First-principles data

Within mBEEF, TiMo2NbTe3Se5 [Pm] is found to have a D(E) averaged from about 0.4 eV below to about 0.4 eV above E_F of 0.601 states/eV per atom.

Within r2SCAN, a Te dopant on a Cl site in CN5H4Cl [Cc] (1 in 4) (remark: doubtful: it includes the strain energy of another functional's geometry) is found to have a substitution energy of 3.29 eV.

Within r2SCAN+SOC, a neutral N vacancy (next to 6 Hf) in Hf6TiN7 [R-3] (28-atom cell, from the pure elements) (remark: doubtful: it includes the strain energy of another functional's geometry) is found to have a formation energy of 3.49 eV.

the Zr2TiGeO8 (100) surface [Cmmm] (9.9 Å film) was studied in HSE06, where its E_vac − E_CBM equals 5.83 eV.